Calculated properties

gaseous Zr(OMe)4(NHMe2), name: (dimethylamine)tetramethoxozirconium
functional: binary-encounter-Bethe (BEB) theory on G0W0 levels//ωB97X-D3(BJ)
remark: not checked against measurements
electron-impact total ionization cross section (TICS) at 70 eV: 34.0 Å²
electron-impact total ionization cross section (TICS) at 100 eV: 33.6 Å²
electron-impact total ionization cross section (TICS) at 200 eV: 27.3 Å²
electron-impact total ionization cross section (TICS) at 500 eV: 16.3 Å²
electron-impact total ionization cross section (TICS) at 1000 eV: 9.94 Å²

ZrC [Fm-3m], Sn migration by the vacancy mechanism, on C's site, paired with a vacancy of C
functional: PBEsol on r2SCAN geometries
remark: the same calculation in r2SCAN missed its lab check
activation energy of diffusion at a fixed vacancy concentration: 2.88 eV

Fe [No. 229], decohesion at a (100) layer of tin atoms substituting for iron, Sn areal density 3.22 nm⁻², i.e. 1 per 4 in-plane primitive cells, uncharged cell, interlayer spacing 1.39 Å at the cut
functional: r2SCAN+rVV10 on rescaled PBEsol geometries
remark: not checked against measurements
maximum traction under rigid separation (estimated at the PBEsol peak-traction opening): 27.9 GPa

first transition state in the aqueous cleavage of the Si-C bond of SiF3-CH2NH2 (a cluster model of a low-k film, as made or after a plasma) by OH⁻, 3 further explicit waters, etchant at 1 mol/L, associative path; at this point: Si-O forms and H transfer
functional: B3LYP-D4/C-PCM
interatomic distance r(Si-C) for the bond to the departing group: 1.845 Å
imaginary frequency magnitude: 64 cm⁻¹
forming Si–O bond distance: 3.000 Å
angle θ between the incipient bond and the bond to the leaving group (LG): 85 degrees

amorphous oxide of Ga and Zn in the atomic ratio 2:1, O atom (bonded to 3 Ga; 2.81 Å from the defect) at an O vacancy (charge 0; the missing O was bonded to 2 Ga and 1 Zn; nearest metals Zn at 1.6 Å, Ga at 1.7 Å, Ga at 2.4 Å, Ga at 3.1 Å and Ga at 3.2 Å)
functional: r²SCAN
remark: not checked against measurements; a learned potential made the glass; with the core hole its sign may differ
O 1s BE shift (initial state only) vs. mean O BE of the defect-free film: 0.15 eV
O 1s binding energy shift in the initial-state approximation, relative to the same atom without the defect: -0.27 eV

MoN [No. 62], S bound to the Mo vacancy, V_Mo-trapped S, 5 Mo/4 N coordination, host N relaxed away from lattice sites, V_Mo formation counted, referenced to S2(g) and pure Mo
functional: r²SCAN
remark: not checked against measurements; the defect's cell may have distorted, which slightly raises its energy
energy of solution ΔE_sol (ZPE not included): 2.99 eV
E_sol (with ZPE): 3.04 eV

AlHCl2 on the Al/Ru-terminated (110) surface of RuAl
functional: r2SCAN+rVV10//rev-vdW-DF2
remark: the same calculation in rev-vdW-DF2 missed its lab check on binding energies; some starts fell apart, so it may be short-lived; the slab's lower magnetic state isn't used
G_ads (harmonic), 10 Pa, 200 °C: -2.04 eV
G_ads (harmonic), 10 Pa, 300 °C: -1.79 eV
G_ads (harmonic), 10 Pa, 400 °C: -1.54 eV

amorphous La2Hf2O7 with one added Ni atom, defect charge -1, EF at mid-gap, mean over cells (lowest-energy site in each)
functional: r2SCAN+rVV10 on r2SCAN geometries
remark: not checked against measurements; a learned potential made the glass
heat of solution relative to bulk Ni: 3.13 eV
incorporation energy relative to an isolated Ni atom: -1.72 eV

gas-phase reaction TaF5(AsH3) → TaF5 + AsH3
functional: a collision-limit estimate on r2SCAN-D4//PBE0-D3(BJ)
remark: not checked against measurements; at the collision or kT/h limit
upper-bound log10 k(p→∞) at 300 °C, with k in s⁻¹: 13.1

gaseous GaMe2(CH2SiMe3), name: dimethyl(trimethylsilylmethyl)gallium
functional: binary-encounter-Bethe (BEB) theory on G0W0 levels//ωB97X-D3(BJ)
remark: not checked against measurements
electron-impact total ionization cross section (TICS) at 10 eV: 0.142 Å²
electron-impact total ionization cross section (TICS) at 12 eV: 1.09 Å²
electron-impact total ionization cross section (TICS) at 15 eV: 3.79 Å²
electron-impact total ionization cross section (TICS) at 20 eV: 10.1 Å²
electron-impact total ionization cross section (TICS) at 30 eV: 18.7 Å²
electron-impact total ionization cross section (TICS) at 50 eV: 25.1 Å²

diamond cubic Si [No. 227], (S_Si + Sn_Si) complex, spin-1/2 defect with charge +1 in a roughly C_3v configuration
functional: DD-PBE0 on HSE06 geometries
remark: probably depends on the cell's size
total net spin on sulfur atoms: 0.05 electrons
total net spin on silicon atoms: 0.89 electrons
total net spin on tin atoms: 0.06 electrons

amorphous In-Ga-Zn-O (In:Ga:Zn = 2:3:1), Zn atom (bonded to 4 O at 1.94 to 2.10 Å), defect-free, melt-quenched sample 4
functional: r2SCAN with semicore states
remark: such values missed their lab check; a learned potential made the glass
⁶⁷Zn NMR quadrupolar coupling parameter C_Q: 23.0 MHz

rupture of the Zr–O linkage of ZrF3–OSi(OH)3 (a molecular model of zirconium silicate) on reaction with HF in water, pathway with the entering group first bound to the metal, at 1 M etchant with 3 more explicit waters
functional: ωB97M-V/SMD//B3LYP-D4
remark: this method missed its lab check; the metal has fewer neighbors than in many solids, so may react far more easily than its film; the metal may hold too few waters; ωB97M-V's barriers on metals are below measured ones; forms with a further bridge, which can be much lower, were left out
activation free energy at 25 °C (largest rise from the reactants or any earlier minimum): 31.1 kJ mol⁻¹
log10 of the Eyring rate constant per bond (s⁻¹) at 25 °C and 1 M etchant: 7.4

C [No. 227], Li_i, zero net charge, N↑ − N↓ = 1
functional: HSE
remark: from a small supercell, whose images affect the defect strongly
on-site force constant of Li along the softest direction: 22.9 eV/Å²
Li self-force constant in the principal direction of intermediate stiffness: 23.9 eV/Å²
maximum principal value of the onsite force-constant tensor Φii of the lithium atom: 35.2 eV/Å²

the gas-phase dissociative ionization e⁻ + NbCl5(py) → NbCl5 + pyridine⁺ + 2 e⁻, py: pyridine
functional: B2GP-PLYP-D3(BJ)//ωB97X-D3(BJ)
remark: not checked against measurements
reaction threshold energy from thermochemistry at 0 K: 10.39 eV

amorphous In-Ga-Zn oxide (In:Ga:Zn = 1:3:2), O atom (bonded to 1 Ga and 3 Zn; to 1 Ga and 2 Zn without the defect; 3.01 Å from the defect) at an O vacancy (charge +2; the missing O was bonded to 2 Ga and 1 Zn; nearest metals Ga at 1.9 Å, Zn at 2.1 Å, Ga at 2.6 Å, Ga at 3.2 Å and Zn at 3.3 Å)
functional: HSE06 on r2SCAN geometries
remark: such values missed their lab check; a learned potential made the glass
¹⁷O NMR quadrupolar coupling parameter C_Q: 3.97 MHz